DFT results

Compound & Space group & System & Theory & Remark & Result \\
\hline
C2H4Sb4 & Cc, monoclinic & - & r²SCAN+D3(BJ) & doubtful & directional harmonic mean hole mass ⟨1/mh*⟩⁻¹ 0.932 m0 \\
K2NiF4-type Ca2GeO4 & I4/mmm, tetragonal & +0.75% equibiaxial strain in (001) & DFT (LDA) & - & directional harmonic mean hole mass ⟨1/mh*⟩⁻¹ 1.195 m0; strain energy per atom 1.003 meV per atom; average in-plane stress (σxx + σyy)/2 (tensile > 0) 2.134 GPa \\
V2O5 & Pbam & on the lattice of Ta2O5 & DFT-PBEsol & doubtful & directional harmonic mean hole mass ⟨1/mh*⟩⁻¹ 5.556 m0 \\
PbSr5S6 & P-31m, trigonal & - & DFT (LDA) & - & directional harmonic mean hole mass ⟨1/mh*⟩⁻¹ 0.557 m0 \\
CF3I & Cmce, orthorhombic & at 1 GPa & r²SCAN+D3(BJ) & - & directional harmonic mean hole mass ⟨1/mh*⟩⁻¹ 1.551 m0 \\
C2H8CaN2O4Te2 & P21/c & at 8 GPa & rVV10 & - & directional harmonic mean hole mass ⟨1/mh*⟩⁻¹ 1.413 m0 \\
GeCl2F3I & Cmce, orthorhombic & at 0.5 GPa & r²SCAN+D3(BJ) & - & directional harmonic mean hole mass ⟨1/mh*⟩⁻¹ 1.350 m0 \\
Zn4O3S & I-42m, tetragonal & uniaxial strain ε = -1.6% along [110] & DFT (r2SCAN) & - & directional harmonic mean hole mass ⟨1/mh*⟩⁻¹ 0.511 m0; strain energy per atom 1.143 meV per atom; σ (uniaxial, tension positive) -1.677 GPa \\